Computed values

tetragonal (P42/nmc) HfO2, clamped to the polar phase's (101) plane at -2% biaxial strain, in its own lowest orientation / DFT-LDA (remark: the same calculation in r2SCAN+rVV10 missed its lab check) / relative energy with respect to the ferroelectric Pca2_1 film 69.4 meV per formula unit